a single W adatom on Cu(110) under 3% of biaxial compression by transition-state theory on PBEsol with r²SCAN+rVV10's prefactor (remark: not checked against measurements; the adatom is metastable, as it's lower once it enters or rearranges the surface; the adatom is partly embedded, or the surface buckles under it) => per-path rate constant for hopping in the direction with the second-lowest barrier at 25 °C 3.1e-32 s⁻¹, per-path rate constant for hopping in the direction with the second-lowest barrier at 100 °C 2.5e-23 s⁻¹, per-path rate constant for hopping in the direction with the second-lowest barrier at 250 °C 3.6e-13 s⁻¹, per-path rate constant for hopping in the direction with the second-lowest barrier at 400 °C 1.5e-07 s⁻¹
the reaction Ti(CH3)2Cp2(g) + 3/2 SiH3Cl(g) → TiSi(s) + 16/7 CpH(g) + 1/2 SiHCl3(g) + 2 H2(g) + 4/7 CH4(g) by rev-vdW-DF2 (remark: this method missed its lab check, putting depositions too far uphill) => ΔE_elec of reaction 0.43 eV, reaction free energy ΔG(T = 200 °C, p_i = 1 bar for each gas) -1.44 eV, reaction free energy ΔG(T = 300 °C, p_i = 1 bar for each gas) -1.80 eV, reaction free energy ΔG(T = 400 °C, p_i = 1 bar for each gas) -2.15 eV
bare RuAl(110), ordered monolayer of the carboxylic acid C12H22O2 (R-COOH → RCOO* + ½ H2, R = undec-10-enyl), 3.99 molecules per nm², 1 per cell by optB88-vdW on rev-vdW-DF2 geometries (remark: this kind of calculation missed its lab check; r2SCAN+rVV10's magnetism here may be an artefact; such changes were mostly too negative; noisy by about 0.05 eV) => change in work function after coating (Δφ) -1.13 eV
HNMe2 adsorbed on bare β-Si3N4(10-10), non-dissociative adsorption, θ = 0.76 nm⁻² by r²SCAN+rVV10 (remark: a bond of the surface opens) => surface deformation energy 0.49 eV, adsorbate preparation energy 0.09 eV, interaction energy of the deformed adsorbate and surface -3.39 eV, non-local dispersion part of the adsorption energy -0.27 eV
GaAs [F-43m], B on Ga's site at the As core of the perfect 60° dislocation, Burgers vector 1/2⟨110⟩, line along ⟨110⟩, glide plane (111), core structure: glide set, with a 5/7 ring and a single period, one defect per 16.0 Å of line by HSE06 on r²SCAN geometries (remark: not checked against measurements) => stable q (core site, E_F − E_V = E_g/2) 0.00 e, ground-state charge of the defect in bulk material away from the dislocation, E_F at the middle of the band gap 0.00 e
CoH(PF3)4 adsorbed on Co/Si-terminated CoSi(100) precovered with 2.6 N(CH3)2 per nm², 1.56 nm² cell by rev-vdW-DF2 (remark: this method missed its lab check on clean surfaces; it may split as it lands) => binding energy to the surface (negative if bound) -0.50 eV, ΔΔE_ads vs. clean surface (positive = weaker binding) 0.21 eV
In-Ga-O in the amorphous phase (In:Ga at. ratio 3:1), O atom (bonded to 3 In; 1.97 Å from the defect) at interstitial H (charge +1; as a hydroxyl; nearest metals In at 2.5 Å, In at 2.7 Å, In at 2.9 Å, In at 3.2 Å and In at 3.3 Å) by r2SCAN (remark: not checked against measurements; a learned potential made the glass; without the cell's charged background, about 0.2 eV higher per unit of positive charge; with the core hole its sign may differ) => initial-state O 1s core-level shift (CLS) from the mean O binding energy in the defect-free film 0.20 eV, initial-state ΔBE(O 1s) vs. the same atom without the defect 0.07 eV
V_S–N complex near the a-HfO2/1L-WS2 interface, at a depth of 1.5 Å in single-layer WS2 from interface 1 by HSE06+D3(BJ) (remark: one site in one model; shallow levels aren't counted) => energetically favoured charge state with the Fermi level at the valence-band maximum of single-layer WS2 1 e, stable charge state with the Fermi level at the conduction band minimum of monolayer WS2 -1 e
bare (110)-oriented rutile SnO2 surface, etch step CF4(g) → CF3 (on 1 O) + F (on 1 Sn) (CF4 breaking its C-F bond), in-plane cell area of 1.29 nm² by RPBE//r²SCAN+rVV10 (remark: not checked against measurements; sensitive to the slab's thickness) => forward barrier from the adsorbed state 1.94 eV, TS energy relative to isolated reactants 2.14 eV, E_a (reverse) 3.06 eV, overall reaction barrier, taken as the greatest climb from any state to one after it 2.14 eV
amorphous In-Ga-Zn oxide (In:Ga:Zn = 1:4:1), O atom (of a hydroxyl; neighbours Ga at 1.85 Å (which has 4 O), Ga at 1.87 Å (5 O); H at 1.062 Å; 1.06 Å from the defect) at interstitial H (charge -1; as a hydroxyl; nearest metals Ga at 2.3 Å, Ga at 2.5 Å, Ga at 2.5 Å, Ga at 2.9 Å and In at 3.3 Å) by LAK ΔSCF on r²SCAN geometries (remark: a learned potential made the glass; metals trap two of the electrons, and in HSE06 such forms are almost never as stable as charge +1; includes a lasting rearrangement of the glass; without the cell's charged background, about 0.2 eV higher per unit of positive charge) => O 1s core-level shift (CLS) from the mean O binding energy in the pristine film 1.17 eV
short-circuited Mo(110)/Pca2_1-Hf0.5Zr0.5O2(001)/Mo(110) heterostructure, 8 cation planes thick, ordered alloy, bcc Mo strained to fit the film, abrupt single-domain model, polarization counted from cubic fluorite, with Ti in place of all the outermost cations at its top interface, at the bottom electrode by LDA on r²SCAN+rVV10 geometries (remark: the same calculation in r2SCAN+rVV10 missed its lab check; includes any change in the interface's bonding) => change in the interfacial barrier E_C − E_F on ferroelectric switching (P away from minus toward the electrode) 0.03 eV
aqueous conversion of [Sb(C10H13N2O8)] (roughly square pyramidal, singlet, ligand bound by 2 amine N and 3 carboxyl O, protonated at carboxyl O) to [Sb(C10H13N2O8)(H2O)] (pentagonal pyramidal, singlet, ligand bound by 2 amine N and 3 carboxyl O, protonated at carboxyl O), balanced by liquid water; ligand, in any protonation state: ethylenediaminetetraacetate by r²SCAN-D4/SMD//B3LYP-D4 with no outer waters (remark: not checked against measurements) => ΔG°(25 °C) 26.3 kJ mol⁻¹